DFT results

| compound | symmetry | theory | result |
|---|---|---|---|
| NaGaHfBr6 | P-31c | r2SCAN+rVV10 | magnitude of CQ(Ga) 0.699 MHz; highest pure quadrupole resonance frequency of gallium 0.349 MHz; Vzz(Hf) -0.40 ×10²¹ V/m²; ηQ(Hf) 0.00; magnitude of CQ(Hf) 32.6 MHz; highest pure quadrupole resonance frequency of hafnium 6.99 MHz |
| LaMgAl3 | I-4m2 | r2SCAN | magnitude of CQ(Mg) 5.75 MHz; highest pure quadrupole resonance frequency of magnesium 1.73 MHz |
| orthorhombic Ta2NbGe6 | C222, #21 | r2SCAN | magnitude of CQ(Nb) 12.5 MHz; highest pure quadrupole resonance frequency of niobium 2.08 MHz |
| tetragonal ZrNiRhSi2 | I-4m2, #119 | r2SCAN | magnitude of CQ(Ni) 4.59 MHz; highest pure quadrupole resonance frequency of nickel 2.30 MHz; Vzz(Rh) 0.17 ×10²¹ V/m²; ηQ(Rh) 0.40; Vzz(Si) -0.91 ×10²¹ V/m²; ηQ(Si) 0.06 |